First-principles data

We ran r2SCAN meta-GGA on Li2MgSiSe4 (I-42m, tetragonal) and found that its hole effective mass mh* harmonically averaged over directions is 1.302 mₑ, its modulus of rigidity (Hill average) is 17.03 GPa, its isotropic Young's modulus in the Voigt–Reuss–Hill (VRH) scheme is 44.55 GPa, its single-crystal elastic constant C11 is 58.04 GPa, its single-crystal elastic constant C12 is 37.22 GPa and its single-crystal elastic constant C13 is 28.64 GPa. We ran DFT (PBEsol) on ZnAgHf (P4/nmm, tetragonal) and found that its density of states within about 0.4 eV of the Fermi energy is 0.546 states/eV per atom. When neutral interstitial Co (Co_{i}) in GaCo2Y2 (P4/mbm, tetragonal) (30-atom cell, from the pure elements) is calculated with PET-OMat-S (machine-learned potential) (remark: doubtful: it relaxed to a cell whose proportions differ from the given one's by over 8%), the E_form is 0.9 eV. We ran r2SCAN meta-GGA on a (100) slab of CrB-type GaSc (4.0 Å film) and found that its density of states within about 0.2 eV of the Fermi energy is 1.467 states/eV per atom. We ran r2SCAN meta-GGA on a neutral missing La atom (V_{La}) in Mn2LaSr2O7 (I4mm, tetragonal) (48-atom cell) and found that its mean radial shift ⟨Δr⟩ of the defect's first neighbours (negative if inward) is 0.162 Å and its largest displacement of a host atom is 0.261 Å. When a neutral missing O atom (V_{O}) (2-fold site) in Sn2MgO3 (Pmmn, orthorhombic) (24-atom cell, from the pure elements) is calculated with HSE06+D3(BJ) (remark: doubtful: it includes the strain energy of another functional's geometry), the E_form is 5.2 eV. We ran r2SCAN meta-GGA on Pd3Ni5B4 (Cm, monoclinic) and found that its density of states within about 0.4 eV of the Fermi energy is 0.426 states/eV per atom. When the (010) surface of InAu2SnBi (C2/m) (8.9 Å film) is calculated with DFT (PBEsol), the mean NN distance is 2.790 Å, the film thickness (nucleus to nucleus) is 7.054 Å and the shortest interatomic distance d_min is 2.719 Å. When a (110) slab of InZnY2 (P4/mmm, tetragonal) (7.6 Å film) is calculated with HSE06 hybrid DFT, the calculated bandgap energy is 0.0 eV. We ran PET-MAD-S 1.6 (machine-learned potential) on I at the Po position (I_{Po}) in ThOPo (P4/nmm, tetragonal) (1 in 8) and found that its ΔE_sub is -0.6 eV. We ran r2SCAN+D3(BJ) on a sheet of ZrGeSeTe3 (Cmc21, orthorhombic) (1 layer) and found that its CBM effective mass is 0.53 mₑ. We ran vdW-DF3-opt2 on a (001) slab of RhSb2 (P21/c, monoclinic) (6.0 Å film) and found that its calculated bandgap energy is 0.0 eV. We ran r2SCAN+SOC on As at the S position (As_{S}) in a sheet of NbS2 (1 in 24) and found that its density of states within about 0.4 eV of the Fermi energy is 0.341 states/eV per atom. When a neutral Sc vacancy (site 2 of 5) in YSc5AlN7 (Cm) (28-atom cell) is calculated with MS1 (remark: doubtful: the moment doesn't fit the electron count, so bands are partly filled on this k-mesh), the M_tot per cell is 2.41 Bohr magnetons and the maximum local spin moment is 0.431 Bohr magnetons. When the (010) surface of La4CSe3 (P2/c) (8.4 Å film) is calculated with r2SCAN meta-GGA, the density of states within about 0.2 eV of the Fermi energy is 0.435 states/eV per atom. We ran r2SCAN meta-GGA on In2CoHf6 (P-62m, hexagonal) (remark: doubtful) and found that its V/N is 21 Å^3/atom.